- CaBaHfZrO6 [Pm]: r2SCAN energy of formation -3.63 eV/atom
- monoclinic FeVS2Te2 [Cm, no. 8], two-dimensional (2D) nanosheet, 1 layer: PBE+D3(BJ) (remark: doubtful) work function 4.14 eV
- CaCl2-type GeO2 [Pnnm], neutral O vacancy, under -1% of biaxial strain in the (100) plane, 24-atom cell: PBEsol mean outward shift of the defect site's first shell of neighbours -0.059 Å, largest shift of a host atom 0.125 Å
- cubic In4PN3 [P-43m, no. 215], neutral indium monovacancy (V_In), 32-atom cell: r2SCAN+D3(BJ) net spin moment of the cell 2.943 μB, largest spin moment on one atom 0.590 μB
- tetragonal barium niobium titanium oxide (Ba2NbTiO6) [P4/mmm, no. 123], neutral oxygen monovacancy (V_O) (next to 1 Nb and 1 Ti), 30-atom cell, from the pure elements: PBEsol defect formation energy 6.24 eV
- Pb2SnS2Te [P3m1], (11-20) surface, 4.3 Å film: HSE03 theoretical band gap 1.76 eV
- cubic Mn8Ru4SiGe3 [P-43m, no. 215]: PBEsol (remark: doubtful) density 9.288 g/cm³, mean distance to the nearest neighbour 2.497 Å, lattice constant a 5.797 Å, mean distance from Si to its 8 nearest neighbours 2.486 Å, mean distance from Ge to its 8 nearest neighbours 2.518 Å
- monoclinic tin zinc oxide (Sn2ZnO3) [C2/m, no. 12], (100) surface plane, 8.9 Å film: PBEsol electron affinity 3.06 eV